First-principles data

L12 InLa<sub>3</sub>, (111) surface plane, 14.7 Å film
functional: r2SCAN
surface energy γ: 0.79 J/m2

FeAl, (110) film, about 8 Å thick, with Rh for the outermost Al
functional: PBEsol
E<sub>vac</sub> − E<sub>F</sub>: 4.70 eV

SrCaHfGeO6 (F-43m)
functional: PBE
calculated E<sub>g</sub>: 4.18 eV

monoclinic silicon(IV) sulfide (SiS<sub>2</sub>) (P2<sub>1</sub>/c), 2D form, 1 layer
functional: PBE+D3
electron affinity: 3.24 eV